r2SCAN gives dilute-limit Mn incorporation in LiYbSb (No. 62) (remark: it replaces Yb) a heat of solution at saturation of 0.60 eV, a change of volume of -8.0 Å³ per solute atom and a solute moment of 4.5 μB.
r2SCAN predicts that a dilute S solute in TbAgPb (P63mc) (remark: it replaces Pb) has a heat of solution at saturation of 2.79 eV and a change of volume of -10.5 Å³ per solute atom.
r2SCAN predicts that a dilute O solute on B's site in AlB2-type MnB2 (P6/mmm) has a heat of solution at saturation of 5.86 eV and a change of volume of 4.7 Å³ per solute atom.
r2SCAN predicts that dilute-limit Cu incorporation in Hf<sub>3</sub>Al<sub>3</sub>N (No. 227) (remark: it replaces Al) has a heat of solution at saturation of -0.42 eV and a change of volume of -3.6 Å³ per solute atom.
r2SCAN gives dilute-limit Co incorporation in BaIn<sub>4</sub> (No. 139) (remark: it replaces In) a heat of solution at saturation of 0.88 eV, a change of volume of -18.8 Å³ per solute atom and a solute moment of 1.7 μB.
r2SCAN gives a dilute Al solute in SrCuSn2 (Cmcm) (remark: it replaces Sn) a heat of solution at saturation of 0.58 eV and a change of volume of -9.0 Å³ per solute atom.
r2SCAN gives dilute-limit Mn incorporation in hexagonal palladium silicide (remark: it replaces Pd) a heat of solution at saturation of 0.03 eV, a change of volume of 1.4 Å³ per solute atom and a solute moment of 4.0 μB.
r2SCAN gives a dilute Rh solute in WC-type MoN (P-6m2) (remark: it replaces Mo) a heat of solution at saturation of 1.74 eV and a change of volume of 1.9 Å³ per solute atom.
r2SCAN predicts that dilute-limit Cu incorporation in Sc<sub>4</sub>SeS<sub>2</sub> (No. 166) (remark: it replaces Se) has a heat of solution at saturation of 0.54 eV and a change of volume of -2.8 Å³ per solute atom.
r2SCAN predicts that dilute-limit Si incorporation in CaRuO<sub>3</sub> (calcium ruthenium trioxide) (No. 62) (remark: it replaces Ru) has a heat of solution at saturation of 1.73 eV and a change of volume of -9.1 Å³ per solute atom.
r²SCAN+rVV10 predicts that dilute-limit Al incorporation in moncheite (platinum ditelluride) (remark: it replaces Pt) has a heat of solution at saturation of 0.00 eV and a change of volume of 3.7 Å³ per solute atom.
r2SCAN predicts that a dilute P solute in eta-Mo3Fe3N (Fd-3m) (remark: it replaces Fe) has a heat of solution at saturation of -0.24 eV and a change of volume of -3.0 Å³ per solute atom.